Simulation summary

At the hybrid DFT (HSE06) level, a Ca–N defect pair (Ca_Zr–N_O) in monoclinic zirconium(IV) oxide (most favourable atomic arrangement for each defect charge) (remark: not checked against measurements) shows a change in formation energy at a hydrostatic volume change of -1.5% (charge +3, Fermi level at the valence band top) of 310 meV, a change in formation energy at a hydrostatic volume change of +1.5% (charge +3, Fermi level at the valence band top) of -337 meV, a change in formation energy at -2% biaxial strain in the (001) plane (charge +3, Fermi level at the valence band top) of 62 meV, a change in formation energy at +2% biaxial strain in the (001) plane (charge +3, Fermi level at the valence band top) of -413 meV, a change in formation energy at -1% strain under uniaxial stress along [100] (charge +3, Fermi level at the valence band top) of 81 meV and a change in formation energy at +1% strain under uniaxial stress along [100] (charge +3, Fermi level at the valence band top) of -92 meV. According to hybrid DFT (HSE06), a C–Ge defect pair (C_Al–Ge_Al) in alpha-aluminum(III) oxide [R-3c] (most favourable atomic arrangement for each defect charge) (remark: not checked against measurements) has a change in formation energy at a hydrostatic volume change of -1.5% (charge 0) of 29 meV, a change in formation energy at a hydrostatic volume change of +1.5% (charge 0) of -37 meV, a change in formation energy at -2% biaxial strain in the (001) plane (charge 0) of -83 meV, a change in formation energy at +2% biaxial strain in the (001) plane (charge 0) of 34 meV, a change in formation energy at -1% strain under uniaxial stress along [100] (charge 0) of -13 meV and a change in formation energy at +1% strain under uniaxial stress along [100] (charge 0) of 7 meV.